the Ga_Si substitutional defect near the amorphous SiO<sub>2</sub>–amorphous InGaZnO<sub>4</sub> interface, model 2 (4-coordinated site (all O) in amorphous SiO<sub>2</sub>, 0.6 Å away from interface 1) was studied in HISS (remark: one site in one model; shallow levels aren't counted), where its q(E<sub>F</sub> = E<sub>VBM</sub>), a-InGaZnO<sub>4</sub> equals 0.00 e and its stable defect charge for the Fermi level at the bottom of the conduction band of amorphous InGaZnO<sub>4</sub> equals -1 e.